Computed values

Ba5Ga5As [P-6m2] by DFT (r2SCAN) => real part of the relative permittivity at 633 nm 0.60, ε$_{2}$ at 633 nm 19